With DFT-PBEsol, we obtain for Au2GeSb [No. 59] a V/N of 21 A^3/atom.